Simulation summary

Crystal & Space group & System & Method & Density of states within about 0.2 eV of the Fermi energy [states/eV per atom] & Average electron speed at the Fermi level [10⁵ m/s] \\
\hline
hexagonal CoTe (cobalt(II) telluride) & P63/mmc & at p = 2 GPa & DFT-PBEsol & 0.715 & 3.858 \\